Computed values

According to PBEsol, LiAg3I4 in P-43m has an average volume per atom of 33.4 Å³/atom.
According to PBEsol, a neutral As vacancy defect (site 4 of 5) in In6PAs5 in P3m1 (36-atom supercell) (remark: doubtful: the moment doesn't fit the electron count, so bands are partly filled on this k-mesh) has a total magnetic moment per cell of 0.617 μ_B and a maximum atom-resolved spin moment of 0.037 μ_B.
According to PBEsol, the (001) surface of FeTaO4 in P21/c (5.1 Å film) (remark: not the ground state) has a specific surface energy of 1.05 J m-2.
According to PBE, the (11-20) surface plane of PbSnTe2 in R-3m (4.6 Å slab) has an ionization energy of 4.60 eV.
According to HSE06, the (11-20) surface plane of Li2SnN2 in P-3m1 (8.1 Å slab) has a calculated energy band gap of 1.66 eV.
At the MACE-MPA-0 (machine-learned potential) level, a neutral native Ti interstitial in 1T-TiS2 ((0001) biaxial strain ε = +1.5%, 27-atom cell, S-rich limit) (remark: doubtful: it includes the strain energy of another functional's geometry) shows a formation enthalpy of 0.57 eV.
At the HSE06 level, a sheet of Sb2SSeTe (remark: doubtful) shows a CBM depth below vacuum of 4.79 eV.
At the HSE06@PBE level, the (001) surface plane of galena (PbS) in Fm-3m (17.7 Å slab) shows a CBM depth below vacuum of 3.26 eV. As measured, PbS (Fm-3m) has an electron affinity of 4.6 eV (300 K).
According to PW91, a neutral Bi-on-In antisite (site 1 of 2) in InAlAsBi in Pm (32-atom cell, from the pure elements) (remark: doubtful: it includes the strain energy of another functional's geometry) has a formation enthalpy of 0.91 eV.
At the LDA level, SrPd2As2 in I4/mmm (remark: doubtful: it includes the strain energy of another functional's geometry) shows a heat of formation of -0.80 eV atom⁻¹.
At the PBEsol level, the (010) surface plane of ordered GeS0.5Te0.5 in Cm (8.1 Å slab) shows a CBM depth below vacuum of 3.99 eV.
According to PBE+D3(BJ), a two-dimensional structure of AlCl3 in C2/m (1 ML) has an ionization energy of 7.91 eV.
At the GFN1-xTB (tight binding) level, P on a lattice site in diamond-cubic Ge in Fd-3m (site fraction 1/32) shows a density of states within about 0.4 eV of the Fermi energy of 0.140 states/eV per atom.
At the PW91 level, NbTiO4 in Cm (remark: doubtful: it includes the strain energy of another functional's geometry) shows a heat of formation of -2.88 eV atom⁻¹.
At the AM05 level, a neutral Zn vacancy in MnZnS2 in Cm (32-atom cell, from the pure elements) (remark: doubtful: it includes the strain energy of another functional's geometry) shows a formation enthalpy of 2.76 eV.
According to PBEsol, O substituting for C (next to 4 Hf and 2 Ta) in HfTa2C3 in I4/mmm (1 in 15) has a density of states within about 0.4 eV of the Fermi energy of 0.278 states/eV per atom.
According to PBEsol, the (11-20) surface plane of CuPt-type In0.5Ga0.5P (6.0 Å slab) has a specific surface energy of 0.81 J m-2.
At the LDA level, Sn substituting for Zr (site 1 of 2) in HfZr4N5 in R-3m (8.33% Sn) shows a density of states within about 0.4 eV of the Fermi energy of 0.301 states/eV per atom.
At the PBEsol level, a neutral Ga vacancy defect (next to 4 P) in ordered GaP0.4As0.4Sb0.2 in Cm (30-atom supercell) (remark: doubtful: the moment doesn't fit the electron count, so bands are partly filled on this k-mesh) shows a total magnetic moment per cell of 1.251 μ_B and a maximum atom-resolved spin moment of 0.114 μ_B.
At the PBE level, Hf2NbC3 in Immm shows an average volume per atom of 12.1 Å³/atom.
At the LDA level, a two-dimensional structure of o-SiP (2-layer slab) shows an ionization energy of 5.68 eV.
According to PBEsol, rhombohedral Bi in R-3m (remark: doubtful) has a density of states within about 0.2 eV of the Fermi energy of 0.080 states/eV per atom.
According to r2SCAN, the (110) surface of 3C-SiC in F-43m (4.6 Å film, hydrogen-capped) has a CBM depth below vacuum of 2.32 eV.
According to PBEsol, a two-dimensional structure of InCl has a lattice constant a of 4.262 Å, a mean nearest-neighbor separation of 2.800 Å, a thickness between the outermost atoms of 3.454 Å and a mean interatomic distance between chlorine and its 5 nearest neighbouring atoms of 3.027 Å.